Simulation summary

Neutral interstitial nitrogen in ZnAg3 (space group No. 65) (32-atom supercell) was studied in GGA-PBE, where its density of states within about 0.4 eV of the Fermi energy equals 0.273 states/eV per atom.
Within optB86b-vdW, a substitutional bromine impurity at the selenium site in Cd2SSe (space group No. 166) (14.3% Br-doped) is found to have a density of states within about 0.4 eV of the Fermi energy of 0.076 states/eV per atom.
CSi5 (space group No. 156) was studied in r²SCAN (remark: doubtful), where its density of states within about 0.4 eV of the Fermi energy equals 0.079 states/eV per atom.
Si substituting for Al (next to 6 Ni) in PtNi2CuAl6 (space group P3m1) (1 in 18) was studied in r²SCAN, where its density of states within about 0.4 eV of the Fermi energy equals 0.197 states/eV per atom.
Within r²SCAN, θ-Al2Cu (space group I4/mcm) is found to have a density of states within about 0.4 eV of the Fermi energy of 0.325 states/eV per atom.
GeSb2Te4 (GST-124) (space group No. 166) was studied in LAK, where its density of states within about 0.4 eV of the Fermi energy equals 0.437 states/eV per atom.
Within optB88-vdW, TiN (space group I4/mmm) is found to have a density of states within about 0.4 eV of the Fermi energy of 0.409 states/eV per atom.
Within GGA-PBEsol, a neutral nitrogen vacancy defect (next to 6 Ti) in Ti2VCN2 (space group No. 156) (24-atom supercell) is found to have a density of states within about 0.4 eV of the Fermi energy of 0.474 states/eV per atom.
Ga substituting for Si in CaAl2Si2 (space group P-3m1) (25% Ga) was studied in GGA-PBEsol, where its density of states within about 0.4 eV of the Fermi energy equals 0.227 states/eV per atom.
Ga substituting for Nb in NbC (space group F-43m) (1 in 16) was studied in LDA, where its density of states within about 0.4 eV of the Fermi energy equals 0.501 states/eV per atom.
Within GGA-PBEsol, neutral interstitial oxygen in ZrTiN2 (space group No. 187) (36-atom supercell) is found to have a density of states within about 0.4 eV of the Fermi energy of 0.284 states/eV per atom.
V substituting for Ti in TiHfCN (space group P4/mmm) (1 in 8) was studied in GGA-PBE, where its density of states within about 0.4 eV of the Fermi energy equals 0.319 states/eV per atom.
N substituting for O in α-SnO (space group P4/nmm) (5% N) was studied in r²SCAN, where its density of states within about 0.4 eV of the Fermi energy equals 0.076 states/eV per atom.
V (space group Im-3m) was studied in LDA, where its density of states within about 0.4 eV of the Fermi energy equals 1.573 states/eV per atom.
A neutral tungsten vacancy defect in TaWS4 (space group No. 164) (36-atom supercell) was studied in LDA, where its density of states within about 0.4 eV of the Fermi energy equals 0.381 states/eV per atom.
Within SCAN, BiInSb2Te6 (space group Imm2) is found to have a density of states within about 0.4 eV of the Fermi energy of 0.432 states/eV per atom.
Within r²SCAN, Au substituting for Cu (next to 2 Al, 4 Co and 8 Cu) in CoCu2Al (space group P4mm) (1 in 16) is found to have a density of states within about 0.4 eV of the Fermi energy of 0.519 states/eV per atom, a spin polarisation of the electronic states near the Fermi level of -32.40 %, a net spin magnetisation per cell of 6.687 Bohr magnetons and a highest spin magnetic moment among all atomic sites of 0.997 Bohr magnetons.
Within revPBE+D3(BJ), AlCu (space group P4/mmm) is found to have a density of states within about 0.4 eV of the Fermi energy of 0.277 states/eV per atom.
Within GGA-PBEsol, a substitutional indium impurity at the copper site (5-fold site) in YBa2Cu3O7 (space group No. 47) (8.33% In-doped) is found to have a density of states within about 0.4 eV of the Fermi energy of 0.239 states/eV per atom.
TaNbS4 (space group P-6m2) was studied in rev-vdW-DF2 (remark: doubtful), where its density of states within about 0.4 eV of the Fermi energy equals 0.671 states/eV per atom.
Neutral arsenic on the copper site (next to 4 As and 8 Cu) in Cu6PAs (space group No. 123) (32-atom supercell) was studied in GGA-PBEsol, where its density of states within about 0.4 eV of the Fermi energy equals 0.287 states/eV per atom.
Within LAK, a neutral Ni-on-Pd antisite in PdNiP (space group P31m) (27-atom cell) is found to have a density of states within about 0.4 eV of the Fermi energy of 0.497 states/eV per atom.
A substitutional tungsten impurity at the niobium site in TaNbCN (space group No. 25) (1 in every 8 substituted) was studied in r²SCAN, where its density of states within about 0.4 eV of the Fermi energy equals 0.470 states/eV per atom.
FeCoNi (space group P3m1) was studied in r²SCAN, where its density of states within about 0.4 eV of the Fermi energy equals 0.929 states/eV per atom, its spin polarisation of the electronic states near the Fermi level equals -71.99 % and its highest spin magnetic moment among all atomic sites equals 2.754 Bohr magnetons.
A substitutional indium impurity at the tin site (site 2 of 2) in Ag3Cu3Sn2 (space group No. 6) (25% In-doped) was studied in AM05 (remark: doubtful), where its density of states within about 0.4 eV of the Fermi energy equals 0.237 states/eV per atom.
Within GGA-PBEsol, Li3Ag (space group No. 221) is found to have a density of states within about 0.4 eV of the Fermi energy of 0.372 states/eV per atom, a polarization-averaged intraband plasma energy of 6.214 eV and a bulk resistivity × MFP, directional mean of 10.92 10⁻¹⁶ Ω m².
YCo4Ni (space group No. 65) was studied in GGA-PBE, where its density of states within about 0.4 eV of the Fermi energy equals 1.318 states/eV per atom, its spin polarisation of the electronic states near the Fermi level equals -62.93 % and its highest spin magnetic moment among all atomic sites equals 1.491 Bohr magnetons.
Mo6RhNi (space group No. 200) was studied in r²SCAN, where its density of states within about 0.4 eV of the Fermi energy equals 1.110 states/eV per atom.
Within LDA (VWN), AgCd (space group Pm-3m) is found to have a density of states within about 0.4 eV of the Fermi energy of 0.250 states/eV per atom.
Within GGA-PBE, Si2CGe (space group No. 156) is found to have a density of states within about 0.4 eV of the Fermi energy of 0.181 states/eV per atom.
Neutral interstitial oxygen in Zr2N (space group No. 136) (24-atom supercell) was studied in LDA, where its density of states within about 0.4 eV of the Fermi energy equals 0.497 states/eV per atom.
Within r²SCAN, a substitutional silver impurity at the platinum site in PtNiSi2 (space group No. 99) (1 in every 8 substituted) is found to have a density of states within about 0.4 eV of the Fermi energy of 0.304 states/eV per atom.